| crystal | functional | remark | result |
|---|---|---|---|
| single Rh atom adsorbed at an A-type, square-microfaceted step of Ag(111) | transition-state theory on PBEsol with r2SCAN+rVV10's prefactor | the same calculation in r2SCAN+rVV10 missed its lab check on barriers; the adatom is metastable, as it's lower once it enters or rearranges the surface | hop frequency per pathway on the terrace at 25 °C 2.6e+10 s⁻¹; hop frequency per pathway on the terrace at 100 °C 5.8e+10 s⁻¹ |
| one Ag adatom at the triangular-microfaceted B step of the Ir(111) surface | transition-state theory on r2SCAN+rVV10 | this method missed its lab check on barriers; the program warned about an electronic state; only a scale, as the barrier is under 3 kT | hop frequency per pathway on the terrace at 250 °C 1.1e+11 s⁻¹; hop frequency per pathway on the terrace at 400 °C 2e+11 s⁻¹ |